Within r2SCAN+rVV10, R32 Ni3Se2(10-11) grown on I4_1/amd ZrSiO4(110) is found to have a shortest distance across of 2.07 Å and an interface dipole of 0.02 eV.
Within r2SCAN+rVV10, Pm-3m VTc(100) grown on Pa-3 PtP2(100) is found to have a shortest distance across of 2.32 Å and an interface dipole of -1.25 eV.
R-3m LiPb(10-11) grown on C2/m Lu2Si2O7(110) was studied in r2SCAN+rVV10, where its shortest distance across equals 1.89 Å and its interface dipole equals 0.05 eV.
I4/mcm CuAl2(110) on Pbcm PbO(100) was studied in r2SCAN+rVV10, where its shortest distance across equals 1.80 Å and its interface dipole equals 1.53 eV.
P63/mmc V2AlC(0001) on Fd-3m ZnGa2O4(111) was studied in r2SCAN+rVV10, where its shortest distance across equals 2.05 Å and its interface dipole equals 2.91 eV.
P6/mmm YSi2(10-10) grown on P-3m1 La2O2Se(01-11) was studied in r2SCAN+rVV10, where its shortest distance across equals 1.82 Å and its interface dipole equals 1.59 eV.
Within r2SCAN+rVV10, P63/mcm Sc5Ge3(10-10) on Pmc21 AlInN2(100) [wurtzite (11-20)] is found to have a shortest distance across of 2.01 Å and an interface dipole of -0.45 eV.
Within r2SCAN+rVV10, R-3m Bi(0001) grown on P6_3/mmc WS2(0001) is found to have a shortest distance across of 3.40 Å and an interface dipole of -0.36 eV.
Within r2SCAN+rVV10, P2_13 CoSi(110) grown on F-43m BP(110) is found to have a shortest distance across of 1.93 Å and an interface dipole of -0.31 eV.
Within r2SCAN+rVV10, Cmcm BaPd(010) grown on F-43m InSb(110) is found to have a shortest distance across of 2.59 Å and an interface dipole of -2.13 eV.
Within r2SCAN+rVV10, I4/mmm ZrAl3(001) grown on P-3m1 Rb2PtC2(10-10) is found to have a shortest distance across of 3.68 Å and an interface dipole of 2.43 eV.
Fm-3m ErSb(100) on F-43m YPtSb(100) was studied in r2SCAN+rVV10, where its shortest distance across equals 2.74 Å and its interface dipole equals 0.16 eV.